Calculated properties

Q: What does r2SCAN give for Pt₂Si (diplatinum silicide) [Pnnm]?
A: The calculated band gap is 0.0 eV.